{"compound": "NpGa2", "space_group": "P6/mmm", "method": "PBEsol", "magnetic moment [μB per atom]": 1.22}